When a surface Rh atom (bonded to 9 Rh, and to C and Al of the adsorbate; 0.2 Å above the adsorbate-free surface's top heavy atom) beside reacted AlMe2Cl (split into CH3AlCl (on Rh) and CH3 (on Rh)) on bare Rh(111) slab (adsorbed at a surface density of 1.01 × 10¹⁴ per cm²) is calculated with RPBE ΔSCF on r2SCAN+rVV10 geometries (remark: its lab check passed, but had no case like this; other products may be lower), the Rh 3d5/2 XPS peak position on a Fermi-referenced binding-energy scale calibrated with one measured line is 307.13 eV and the Rh 3d5/2 core-level shift with respect to the substrate line is -0.09 eV.